DFT results

## Ba6Ga2NF (space group Fm-3m, No. 225)
r2SCAN+rVV10 results
bare intraband plasma frequency ħω_p: 2.29 eV
lowest bulk plasmon energy: 6.67 eV
solar energy absorption of an opaque layer: 58 %
VLT (10 nm film): 44 %
average interband ε₂ between 800 and 2500 nm: 12

## ScAgGa6 (space group Cmmm)
DFT (r2SCAN) results
bare intraband plasma frequency ħω_p: 6.31 eV
minimum unscreened ħω_p over polarizations: 5.57 eV
lowest bulk plasmon energy: 13.55 eV
plasmonic quality factor −ε_1/ε_2 at 633 nm: 0.74
solar energy absorption of an opaque layer: 23 %
VLT (10 nm film): 12 %

## Zr6Sb2As (space group Amm2, No. 38)
DFT (r2SCAN) results
bare intraband plasma frequency ħω_p: 2.22 eV
minimum unscreened ħω_p over polarizations: 2.14 eV
lowest bulk plasmon energy: 17.39 eV
plasmonic quality factor −ε_1/ε_2 at 633 nm: 0.23
solar energy absorption of an opaque layer: 44 %
VLT (10 nm film): 27 %

## CaCu6Ge2 (space group P4/mmm)
DFT (r2SCAN) results
bare intraband plasma frequency ħω_p: 5.71 eV
minimum unscreened ħω_p over polarizations: 5.13 eV
lowest bulk plasmon energy: 14.64 eV
plasmonic quality factor −ε_1/ε_2 at 633 nm: 0.51
solar energy absorption of an opaque layer: 34 %
VLT (10 nm film): 32 %

## Hf-Pd-Cu compound Hf2Pd9Cu (space group P4/mmm, No. 123)
DFT (r2SCAN) results
bare intraband plasma frequency ħω_p: 3.89 eV
minimum unscreened ħω_p over polarizations: 2.38 eV
lowest bulk plasmon energy: 9.42 eV
solar energy absorption of an opaque layer: 44 %
VLT (10 nm film): 12 %
width of the hyperbolic region: 0.00 eV

## calcium antimonide Ca4Sb3 (space group I-43d, No. 220)
r2SCAN+rVV10 results
bare intraband plasma frequency ħω_p: 1.92 eV
lowest bulk plasmon energy: 13.16 eV
solar energy absorption of an opaque layer: 67 %
VLT (10 nm film): 54 %
average interband ε₂ between 800 and 2500 nm: 11

## Zr-Ta-Zn compound Zr2TaZn6 (space group P6/mmm, No. 191)
DFT (r2SCAN) results
bare intraband plasma frequency ħω_p: 3.58 eV
minimum unscreened ħω_p over polarizations: 3.00 eV
lowest bulk plasmon energy: 15.98 eV
solar energy absorption of an opaque layer: 48 %
VLT (10 nm film): 27 %
width of the hyperbolic region: 0.00 eV

## Pd-Cu-Au compound PdCuAu2 (space group P4/mmm, No. 123)
DFT (r2SCAN) results
bare intraband plasma frequency ħω_p: 6.76 eV
minimum unscreened ħω_p over polarizations: 6.63 eV
plasmonic quality factor −ε_1/ε_2 at 633 nm: 0.70
solar energy absorption of an opaque layer: 30 %
VLT (10 nm film): 32 %
width of the hyperbolic region: 0.00 eV

## Y-Zn compound YZn (space group Cmcm, No. 63)
DFT (r2SCAN) results
bare intraband plasma frequency ħω_p: 3.77 eV
minimum unscreened ħω_p over polarizations: 2.92 eV
lowest bulk plasmon energy: 12.72 eV
plasmonic quality factor −ε_1/ε_2 at 633 nm: 0.56
solar energy absorption of an opaque layer: 42 %
VLT (10 nm film): 40 %

## Mg-Ir compound Mg3Ir (space group P63cm, No. 185)
DFT (r2SCAN) results
bare intraband plasma frequency ħω_p: 4.51 eV
plasmonic quality factor −ε_1/ε_2 at 633 nm: 0.19
solar energy absorption of an opaque layer: 36 %
VLT (10 nm film): 26 %
average interband ε₂ between 800 and 2500 nm: 35

## La2NiGeN (space group P21/m)
DFT (r2SCAN) results
bare intraband plasma frequency ħω_p: 2.24 eV
minimum unscreened ħω_p over polarizations: 1.12 eV
lowest bulk plasmon energy: 12.82 eV
solar energy absorption of an opaque layer: 57 %
VLT (10 nm film): 37 %
width of the hyperbolic region: 0.00 eV

## Au4SnSb3 (space group Pm-3m)
DFT (r2SCAN) results
bare intraband plasma frequency ħω_p: 9.14 eV
lowest bulk plasmon energy: 9.79 eV
plasmonic quality factor −ε_1/ε_2 at 633 nm: 1.1
solar energy absorption of an opaque layer: 16 %
VLT (10 nm film): 14 %
average interband ε₂ between 800 and 2500 nm: 35

## La-Ru-Pd compound La3Ru2Pd (space group P4/mmm, No. 123)
DFT (r2SCAN) results
bare intraband plasma frequency ħω_p: 3.90 eV
minimum unscreened ħω_p over polarizations: 2.18 eV
lowest bulk plasmon energy: 10.92 eV
solar energy absorption of an opaque layer: 42 %
VLT (10 nm film): 21 %
width of the hyperbolic region: 0.00 eV

## tau-boride Zr2Co21B6
DFT (r2SCAN) results
bare intraband plasma frequency ħω_p: 2.76 eV
solar energy absorption of an opaque layer: 41 %
VLT (10 nm film): 18 %
average interband ε₂ between 800 and 2500 nm: 42

## barium rhodium zinc nitride Ba2RhZnN (space group P4/mmm, No. 123)
r2SCAN+rVV10 results
bare intraband plasma frequency ħω_p: 4.06 eV
minimum unscreened ħω_p over polarizations: 3.88 eV
lowest bulk plasmon energy: 10.29 eV
plasmonic quality factor −ε_1/ε_2 at 633 nm: 0.09
solar energy absorption of an opaque layer: 45 %
VLT (10 nm film): 40 %

## La-Zn-In compound La3ZnIn2 (space group P4/mmm, No. 123)
DFT (r2SCAN) results
bare intraband plasma frequency ħω_p: 3.21 eV
lowest bulk plasmon energy: 11.65 eV
plasmonic quality factor −ε_1/ε_2 at 633 nm: 0.06
solar energy absorption of an opaque layer: 40 %
VLT (10 nm film): 19 %
width of the hyperbolic region: 0.00 eV

## calcium lanthanum ruthenium germanide CaLaRu2Ge2 (space group P4mm, No. 99)
DFT (r2SCAN) results
bare intraband plasma frequency ħω_p: 2.65 eV
lowest bulk plasmon energy: 14.28 eV
solar energy absorption of an opaque layer: 51 %
VLT (10 nm film): 28 %
width of the hyperbolic region: 0.00 eV
average interband ε₂ between 800 and 2500 nm: 19

## YFe2GeSi (space group I4mm, No. 107)
DFT (r2SCAN) results
bare intraband plasma frequency ħω_p: 3.85 eV
minimum unscreened ħω_p over polarizations: 3.51 eV
lowest bulk plasmon energy: 16.46 eV
plasmonic quality factor −ε_1/ε_2 at 633 nm: 0.01
solar energy absorption of an opaque layer: 48 %
VLT (10 nm film): 32 %

## V-Ru-Rh compound V3Ru2Rh (space group P4/mmm, No. 123)
DFT (r2SCAN) results
bare intraband plasma frequency ħω_p: 4.99 eV
minimum unscreened ħω_p over polarizations: 4.49 eV
lowest bulk plasmon energy: 10.77 eV
solar energy absorption of an opaque layer: 36 %
VLT (10 nm film): 16 %
width of the hyperbolic region: 0.00 eV

## Sr4Rh9Ga5 (space group R-3m)
DFT (r2SCAN) results
bare intraband plasma frequency ħω_p: 3.31 eV
minimum unscreened ħω_p over polarizations: 2.82 eV
lowest bulk plasmon energy: 11.40 eV
plasmonic quality factor −ε_1/ε_2 at 633 nm: 0.40
solar energy absorption of an opaque layer: 37 %
VLT (10 nm film): 29 %

## Y-Mg-Ag compound Y2MgAg6 (space group C2/m, No. 12)
DFT (r2SCAN) results
bare intraband plasma frequency ħω_p: 4.15 eV
minimum unscreened ħω_p over polarizations: 3.92 eV
lowest bulk plasmon energy: 10.58 eV
plasmonic quality factor −ε_1/ε_2 at 633 nm: 0.09
solar energy absorption of an opaque layer: 40 %
VLT (10 nm film): 34 %

## Ir2GeAs (space group Pmc21)
DFT (r2SCAN) results
bare intraband plasma frequency ħω_p: 3.69 eV
minimum unscreened ħω_p over polarizations: 2.59 eV
lowest bulk plasmon energy: 22.31 eV
solar energy absorption of an opaque layer: 53 %
VLT (10 nm film): 26 %
width of the hyperbolic region: 0.17 eV

## Ti-Nb-Rh compound Ti5Nb2Rh (space group Fmm2, No. 42)
DFT (r2SCAN) results
bare intraband plasma frequency ħω_p: 4.50 eV
minimum unscreened ħω_p over polarizations: 4.23 eV
lowest bulk plasmon energy: 10.08 eV
plasmonic quality factor −ε_1/ε_2 at 633 nm: 0.06
solar energy absorption of an opaque layer: 35 %
VLT (10 nm film): 18 %

## barium ruthenium phosphide BaRu2P2 (space group I4/mmm, No. 139)
DFT (r2SCAN) results
bare intraband plasma frequency ħω_p: 3.35 eV
minimum unscreened ħω_p over polarizations: 2.60 eV
lowest bulk plasmon energy: 13.78 eV
solar energy absorption of an opaque layer: 55 %
VLT (10 nm film): 35 %
width of the hyperbolic region: 0.02 eV

## LaGaGe2 (space group P4/mmm)
DFT (r2SCAN) results
bare intraband plasma frequency ħω_p: 6.55 eV
minimum unscreened ħω_p over polarizations: 6.02 eV
lowest bulk plasmon energy: 14.58 eV
plasmonic quality factor −ε_1/ε_2 at 633 nm: 1.1
solar energy absorption of an opaque layer: 24 %
VLT (10 nm film): 21 %

## lanthanum nickel carbide La4Ni3C5 (space group C2/m, No. 12)
DFT (r2SCAN) results
bare intraband plasma frequency ħω_p: 2.06 eV
minimum unscreened ħω_p over polarizations: 1.35 eV
lowest bulk plasmon energy: 12.19 eV
solar energy absorption of an opaque layer: 50 %
VLT (10 nm film): 37 %
width of the hyperbolic region: 0.00 eV

## Cu-Zn-Ga compound CuZn4Ga (space group I4/mcm, No. 140)
DFT (r2SCAN) results
bare intraband plasma frequency ħω_p: 6.68 eV
minimum unscreened ħω_p over polarizations: 6.38 eV
lowest bulk plasmon energy: 12.74 eV
plasmonic quality factor −ε_1/ε_2 at 633 nm: 0.78
solar energy absorption of an opaque layer: 22 %
VLT (10 nm film): 13 %

## Fr2EuAgBr6 (space group Fm-3m)
r2SCAN+rVV10 results
bare intraband plasma frequency ħω_p: 0.99 eV
lowest bulk plasmon energy: 0.96 eV
transparency window width above the plasmon energy: 0.00 eV
solar energy absorption of an opaque layer: 90 %
VLT (10 nm film): 97 %
average interband ε₂ between 800 and 2500 nm: 2.0

## zirconium platinum nitride Zr4PtN2 (space group Cmcm, No. 63)
DFT (r2SCAN) results
bare intraband plasma frequency ħω_p: 3.63 eV
minimum unscreened ħω_p over polarizations: 2.50 eV
lowest bulk plasmon energy: 15.28 eV
solar energy absorption of an opaque layer: 44 %
VLT (10 nm film): 30 %
width of the hyperbolic region: 0.00 eV

## silver rhodium sulfide AgRh5S8 (space group F-43m, No. 216)
DFT (r2SCAN) results
bare intraband plasma frequency ħω_p: 1.41 eV
lowest bulk plasmon energy: 21.01 eV
solar energy absorption of an opaque layer: 57 %
VLT (10 nm film): 30 %
average interband ε₂ between 800 and 2500 nm: 20

## cobalt chromium silicide Co2CrSi (space group Fm-3m, No. 225)
DFT (r2SCAN) results
bare intraband plasma frequency ħω_p: 3.06 eV
lowest bulk plasmon energy: 21.39 eV
solar energy absorption of an opaque layer: 52 %
VLT (10 nm film): 24 %
average interband ε₂ between 800 and 2500 nm: 20

## Hf-Ti-Zn compound HfTi4Zn (space group P4/mmm, No. 123)
DFT (r2SCAN) results
bare intraband plasma frequency ħω_p: 3.83 eV
minimum unscreened ħω_p over polarizations: 3.24 eV
lowest bulk plasmon energy: 16.75 eV
plasmonic quality factor −ε_1/ε_2 at 633 nm: 0.24
solar energy absorption of an opaque layer: 41 %
VLT (10 nm film): 27 %